Simulation summary

| formula | symmetry | system | theory | result |
|---|---|---|---|---|
| ThZrTiO6(010) surface | Cm | film thickness 7.8 Å | r2SCAN+rVV10 | calculated minimum direct band gap 3.780 eV |
| Ti3TaIn2 | P4/mmm | Hf replacing Ta, 1/4 substitution | DFT-HSE06 | mean density of states in a window of roughly ±0.4 eV centred on E_F 0.577 states/eV per atom |